Computed values

crystal & symmetry & functional & shear modulus [GPa] & Young's modulus [GPa] & Poisson ratio & density [g/cm³] & hydrostatic bulk modulus [GPa] & universal anisotropy index \\
\hline
C10H8CoN8O2 & P-1 & r2SCAN+rVV10 & 11.2 & 28.8 & 0.28 & 1.89 & 17.5 & 2.7 \\